{"formula": "ordered Sc0.5Al0.5N (11-20) surface", "sg": "P3m1, no. 156", "case": "8.3 Å thin film", "xc": "DFT (PBE)", "remark": "doubtful: it includes the strain energy of another functional's geometry", "surface energy [J/m2]": 1.52}
{"formula": "CuAu-ordered Ga0.5Al0.5As", "sg": "P-4m2, no. 115", "case": "Ga_As^{×} center, pure-element reservoirs, 32-atom supercell", "xc": "DFT-LDA", "defect formation energy [eV]": 2.63}